Computed values

Li5ON (Imm2) | HSE06 hybrid DFT | theoretical minimum direct energy gap 2.07 eV
LiTaOCl4 (C2/m) | HSE06 hybrid DFT | theoretical minimum direct energy gap 3.87 eV
Tl2SnCl6 (Fm-3m) | HSE06 hybrid DFT | theoretical minimum direct energy gap 3.78 eV
Lu3CuSiS7 (P63) | r2SCANh | theoretical minimum direct energy gap 3.09 eV | crystal density 6.01 g/cm³ | E_compound − E_competing phases 20 meV/atom
K2NiMo2O8 (Cmce) | r2SCAN+U | theoretical minimum direct energy gap 3.82 eV
TlDyF4 (P4/mmm) | HSE06 hybrid DFT (remark: 4f levels left out) | theoretical minimum direct energy gap 4.88 eV
ScAlCrTiO6 (P1) | r2SCAN+U | theoretical minimum direct energy gap 1.44 eV
TlLuHgSe3 (Cmcm) | HSE06 hybrid DFT | theoretical minimum direct energy gap 2.22 eV